First-principles data

compound, case, functional, remark, result
OH-terminated amorphous SiO₂ (4.1 OH nm⁻²), "F atom (in a molecule with no bond to the surface; bonded to C; F-C 1.36 Å; one of 2 alike) of intact adsorbed hexafluorobutadiene, at a coverage of 0.69/nm²", r2SCAN ΔSCF on r2SCAN+rVV10 geometries, "not checked against measurements; one small patch, and a learned potential made the glass; the surface is metastable, as it has a lower form", "core-level F 1s binding-energy shift (relative to F bonded to C in gaseous C4F6, 1.35 Å from its heavy neighbour) -0.67 eV; initial-state part of the F 1s shift (relative to F bonded to C in gaseous C4F6, 1.35 Å from its heavy neighbour) 0.18 eV; final-state (screening) part of the F 1s shift (relative to F bonded to C in gaseous C4F6, 1.35 Å from its heavy neighbour) -0.85 eV"
monoclinic HfO₂, "F–In defect pair (F_O–In_Hf), charge 0, on the O site with 3 Hf at 2.04 to 2.14 Å, atom: F with 2 Hf at 2.13 to 2.15 Å, 1 In at 2.37 Å and 4 O at 2.56 to 2.70 Å, part of the defect", HSE06 ΔSCF on r2SCAN geometries, "such values missed their lab check, which had only other elements", core-level F 1s binding-energy shift (relative to F on O's site at charge +1) -0.59 eV
amorphous Al₂O₃ with 7.2 F atoms/nm², "F atom (bonded to Mo; F-Mo 1.82 Å; one of 4 alike) of intact adsorbed MoF6, at a coverage of 0.90/nm²", r2SCAN ΔSCF on r2SCAN+rVV10 geometries, "not checked against measurements; one small patch, and a learned potential made the glass; the surface is metastable, as it has a lower form; at best metastable, as a reacted form is lower; less sure, as electrons probably drifted into a level that the hole pulls down", core-level F 1s binding-energy shift (relative to F bonded to Mo in gaseous MoF6) -0.05 eV; final-state (screening) part of the F 1s shift (relative to F bonded to Mo in gaseous MoF6) -1.38 eV
GaN, "Al–F defect pair (Al_Ga–Fᵢ), charge -1, atom: F with 1 Al at 1.81 Å, 2 Ga at 2.00 to 2.01 Å and 3 N at 2.27 to 2.34 Å, part of the defect", r2SCAN ΔSCF, "such values missed their lab check, which had only other elements", core-level F 1s binding-energy shift (relative to F on N's site at charge +2) -3.05 eV; initial-state part of the F 1s shift (relative to F on N's site at charge +2) -3.87 eV; final-state (screening) part of the F 1s shift (relative to F on N's site at charge +2) 0.82 eV
4H-SiC(0001) surface whose top silicon atoms each carry one chemisorbed OH, "F atom (bonded to Si of the surface; accepting an H bond from O) of reacted F2 (split into F (on Si) and HF (with H from the slab, with no bond to the surface)), at a coverage of 1.02/nm²", r2SCAN ΔSCF on r2SCAN+rVV10 geometries, not checked against measurements; an idealized termination; other products may be lower, core-level F 1s binding-energy shift (relative to F bonded to F in gaseous F2) -5.90 eV; initial-state part of the F 1s shift (relative to F bonded to F in gaseous F2) -3.22 eV; final-state (screening) part of the F 1s shift (relative to F bonded to F in gaseous F2) -2.68 eV
H-terminated Si₀.₅Ge₀.₅(100)-(2×1) (one H per dimer atom), "F atom (in F4S, which has no bond to the surface; bonded to S; F-S 1.69 Å; one of 2 alike) of reacted SF6 (split into F4S (with no bond to the surface) and 2 × F (on Si)), at a coverage of 0.82/nm²", PBEsol ΔSCF on r2SCAN+rVV10 geometries, "not checked against measurements; one random arrangement of the alloy; other products may be lower; less sure, as electrons probably drifted into a level that the hole pulls down", core-level F 1s binding-energy shift (relative to F bonded to S in gaseous SF6) -4.24 eV
bare Cu(111) slab, "F atom (in F3Ge; bonded to Ge, and to Cu of the surface; one of 2 alike) of reacted GeF4 (split into F3Ge (on Cu) and F (on Cu)), at a coverage of 1.14/nm²", RPBE ΔSCF on r2SCAN+rVV10 geometries, not checked against measurements; other products may be lower, "core-level F 1s binding-energy shift (relative to F bonded to Ge in gaseous GeF4, after adding the adsorbate-free surface's work function) -4.99 eV"
clean m-ZrO₂(1̄11), "F atom (bonded to Zr of the surface) of reacted ClF3 (split into ClF (on O and Zr) and 2 × F (on Zr)), at a coverage of 0.75/nm²", PBEsol ΔSCF on r2SCAN+rVV10 geometries, not checked against measurements; other products may be lower, "core-level F 1s binding-energy shift (relative to F bonded to Cl in gaseous ClF3, the mean over its unlike such atoms) -4.42 eV"